Calculated properties

- NiAs-type IrSn: DFT-r2SCAN E_f -0.25 eV per atom
- ordered Mg0.8Cd0.2Te (space group I-4, no. 82): HSE06+D3 E_f -0.87 eV per atom